Simulation summary

Crystal & System & Functional & Remark & Barrier height for the reverse reaction [eV] & Reaction energy [eV] \\
\hline
a regular O atom near the interface of amorphous HfO2 on amorphous In2O3 & 1.7 Å into the amorphous HfO2 from interface 2, total charge +1, reaction: O-H → H on another O, sought towards the channel's middle & DFT-HSE06 & one path at one site in one model; the products have a lower arrangement; not checked against measurements & 0.07 & 0.05 \\